Simulation summary

Within SevenNet-0 (machine-learned potential), GdOF in P4/nmm is found to have an atomic volume of 12.5 Å³ per atom.
Within PBEsol, BiSr3O in No. 221 is found to have a calculated bandgap energy of 0.00 eV.
Ag2Ti3In in No. 123 was studied in r2SCAN, where its ρ equals 7.367 g/cm³, its average nearest-neighbor distance equals 2.898 Å and its average nearest-neighbor distance around Ti (CN = 8) equals 2.902 Å.
Within HSE06, Li6S2Se in No. 139 (+1.5% biaxial (001) strain at constant perpendicular cell length) is found to have a calculated minimum direct energy gap of 4.404 eV.
WNbTa2S6 in No. 146 was studied in PBEsol, where its incompressibility equals 155 GPa.
Zn2Sn2AsBiSb2 in C2 was studied in r²SCAN+SOC, where its N(E) within ~0.2 eV of EF equals 0.022 states/eV per atom.
Within HSE06, Zn2In in No. 12 is found to have a N(E) within ~0.2 eV of EF of 0.265 states/eV per atom.
Al7AuSr2 in No. 115 was studied in r2SCAN, where its N(E) within ~0.2 eV of EF equals 0.219 states/eV per atom.
Within LDA (VWN), InTi3 in No. 221 is found to have a N(E) within ~0.2 eV of EF of 1.095 states/eV per atom.
NiPdGe in No. 129 (+0.5% [110] uniaxial strain) was studied in HSE06, where its calculated bandgap energy equals 0.00 eV.
BaSi2 in C2/m was studied in HSE06, where its calculated bandgap energy equals 0.00 eV. In experiments on BaSi2 (phase not stated), the band gap is 1.3 eV (indirect, approximate).
Sc2PS in P4/mmm was studied in PBEsol, where its incompressibility equals 108 GPa.